Simulation summary

At the HSE06 at r2SCAN's lattice level, a substitutional arsenic atom next to the fluorine interstitial in diamond cubic silicon in Fd$\bar{3}$m (charge state 0, C_3v symmetry) shows a d(F–Si) at the defect (64-atom host supercell) of 1.764 Å.
At the r2SCAN+rVV10 level, an F atom (bonded to Si of the surface) of reacted NF3 (split into CH3F2N (with CH3 from the slab, with no bond to the surface) and F (on Si)) on amorphous SiO2 with 4.1 Si-CH3 per nm² (coverage 0.69 per nm²) (remark: one small patch, and a learned potential made the glass; other products may be lower) shows an adsorbate–surface F–Si bond length of 1.59 Å and a height relative to the topmost heavy atom of the surface before adsorption of -0.5 Å.